Computed values

Task: estimate the r2SCAN result for tetragonal BaTi2Nb2O6 in P4/mmm.
Answer: lattice constant a 4.106 Å and lattice constant c 8.194 Å

Task: estimate the PBEsol result for Mn2CoZn in P4mm (remark: doubtful).
Answer: lattice constant a 2.837 Å, lattice constant c 5.659 Å, density 8.538 g/cm³, mean distance to the nearest neighbour 2.417 Å and shortest distance between two atoms 2.394 Å

Task: estimate the r2SCAN result for tetragonal Pt3Ag2 in I4/mmm.
Answer: lattice constant a 2.792 Å, lattice constant c 20.47 Å, density 16.67 g/cm³, mean distance to the nearest neighbour 2.787 Å and shortest distance between two atoms 2.784 Å

Task: estimate the r2SCAN result for Hf on the Zr site (HfZr) (site 1 of 2) in rhombohedral Ti2Zr2MoC5 in R3m (1 in 8).
Answer: lattice constant a 3.170 Å, lattice constant c 38.85 Å, mean distance from the doped site to its 6 nearest neighbours 2.284 Å and change in volume per atom -0.220 %

Task: estimate the PBEsol result for rhombohedral RuRh2Co in R-3m.
Answer: lattice constant a 2.639 Å, lattice constant c 25.54 Å, density 11.83 g/cm³, mean distance to the nearest neighbour 2.590 Å and shortest distance between two atoms 2.574 Å

Q: What does r²SCAN+D3(BJ) give for Cd on the Hg site (CdHg) in orthorhombic HHgOF in P2_12_12_1 (1 in 8)?
A: The lattice constant a is 4.898 Å, the lattice constant b is 5.846 Å, the lattice constant c is 6.917 Å, the mean distance from the doped site to its 2 nearest neighbours is 2.229 Å and the change in volume per atom is -1.447 %.

Task: estimate the PBEsol result for tetragonal Fe7Ni in P4/mmm (remark: doubtful).
Answer: lattice constant a 4.878 Å and lattice constant c 3.454 Å

Q: What does r2SCAN give for In on the Sn site (InSn) (4-fold site) in cubic Ru3Sn7 in Im-3m (7.14% In)?
A: The lattice constant a is 9.400 Å and the mean distance from the doped site to its 4 nearest neighbours is 2.810 Å.

Q: What does r²SCAN+D3(BJ) give for hexagonal ordered In0.5Ga0.5Se0.5Te0.5 in P6_3mc?
A: The lattice constant a is 4.046 Å and the lattice constant c is 17.07 Å.

Task: estimate the r2SCAN result for Cd substituting for Li in LiCaSb in Pnma (1 in 8).
Answer: lattice constant a 7.651 Å, lattice constant b 4.627 Å, lattice constant c 8.511 Å, mean distance from the doped site to its 4 nearest neighbours 2.964 Å and change in volume per atom 1.845 %

Task: estimate the r2SCAN result for tetragonal MgSc2Sn2 in P4/mbm.
Answer: lattice constant a 7.446 Å, lattice constant c 4.204 Å, density 5.011 g/cm³, mean distance to the nearest neighbour 2.876 Å and shortest distance between two atoms 2.808 Å

Task: estimate the PBEsol result for P on the As site (PAs) (next to 6 Fe and 3 Mn) in hexagonal MnFeAs in P-62m (1 in 9).
Answer: lattice constant a 6.169 Å, lattice constant c 3.341 Å, mean distance from the doped site to its 9 nearest neighbours 2.287 Å and change in volume per atom -1.467 %

Task: estimate the r2SCAN result for Zn on the Cu site (ZnCu) in tetragonal AuCuIn in I4mm (1 in 9).
Answer: lattice constant a 3.481 Å, lattice constant c 8.531 Å, mean distance from the doped site to its 10 nearest neighbours 2.843 Å and change in volume per atom 1.075 %

Task: estimate the PBEsol result for monoclinic MoSi2O6 in C2/c.
Answer: lattice constant a 9.832 Å, lattice constant b 8.534 Å and lattice constant c 5.132 Å

Task: estimate the r2SCAN result for I on the S site (IS) in monoclinic ordered Na0.5Li0.5HS in C2 (1 in 8).
Answer: lattice constant a 5.818 Å, lattice constant b 5.810 Å, lattice constant c 6.786 Å, mean distance from the doped site to its nearest neighbour 2.470 Å and change in volume per atom 3.796 %

Task: estimate the PBEsol result for Sn on the Al site (SnAl) (2-fold site) in hexagonal BaMn2Al9 in P6/mmm (3.7% Sn).
Answer: lattice constant a 8.116 Å, lattice constant c 3.875 Å, mean distance from the doped site to its 2 nearest neighbours 2.416 Å and change in volume per atom 1.176 %

Q: What does r²SCAN+D3(BJ) give for Lu on the Hf site (LuHf) in monoclinic HfSe3 in P2_1/m (1 in 8)?
A: The lattice constant a is 5.408 Å, the lattice constant b is 3.723 Å, the lattice constant c is 9.526 Å and the mean distance from the doped site to its 8 nearest neighbours is 2.851 Å.

Q: What does r2SCAN give for Ag on the Al site (AgAl) in fluorite-type PtAl2 (1 in 16)?
A: The lattice constant a is 5.924 Å, the mean distance from the doped site to its 4 nearest neighbours is 2.665 Å and the change in volume per atom is 0.990 %.

Task: estimate the PBEsol result for a (100)-oriented slab of Rb2NiSb2 (about 7 Å thick (on the ordered crystal's own axes)).
Answer: lattice constant a 6.293 Å, lattice constant b 14.27 Å, mean distance to the nearest neighbour 2.861 Å and height between the outermost atoms 5.390 Å

Task: estimate the r2SCAN result for Ga on the Al site (GaAl) (next to 6 Al, 1 Pt and 7 Rh) in monoclinic Rh5PtAl6 in C2/m (1 in 18).
Answer: lattice constant a 4.141 Å, lattice constant b 12.41 Å, lattice constant c 6.273 Å, mean distance from the doped site to its 14 nearest neighbours 2.774 Å and change in volume per atom 0.128 %

Task: estimate the r²SCAN+D3(BJ) result for S on the Cl site (SCl) in rhombohedral RhTe6Cl3 in R-3c (1 in 12).
Answer: lattice constant a 14.35 Å, lattice constant c 9.746 Å, mean distance from the doped site to its 2 nearest neighbours 2.504 Å and change in volume per atom -0.588 %

Q: What does PBEsol give for Bi on the S site (BiS) (site 3 of 9) in a sheet of ordered Hf0.6Zr0.4S1.8Te0.2 (1 in 18)?
A: The lattice constant a is 3.597 Å, the lattice constant b is 15.90 Å, the height between the outermost atoms is 3.591 Å, the mean distance from the doped site to its 3 nearest neighbours is 3.021 Å and the change in area per atom is -0.170 %.

Q: What does r2SCAN give for Pt on the Cu site (PtCu) in tetragonal Au2CuIn2Sn in P-4m2 (1 in 4)?
A: The lattice constant a is 4.555 Å, the lattice constant c is 6.382 Å, the mean distance from the doped site to its 4 nearest neighbours is 2.824 Å and the change in volume per atom is 0.184 %.

Q: What does r2SCAN give for tetragonal Sr2Ir3AgGa4 in P-4m2?
A: The lattice constant a is 4.353 Å and the lattice constant c is 10.30 Å.